DFT results

* WTaSTe3 (P3m1): vdW-DF-C09 volume 23 A^3/atom
* Zn2SSe (P3m1): DFT-LDA volume 20 A^3/atom
* InB3P4 (P-43m): DFT-LDA (remark: without LO-TO splitting) maximum zone-center phonon frequency (no LO-TO splitting) 658 cm⁻¹
* ZrCl (R-3m): PBE+D3(BJ) D(E_F) 0.294 states/eV per atom, average Fermi velocity 2.047 10⁵ m/s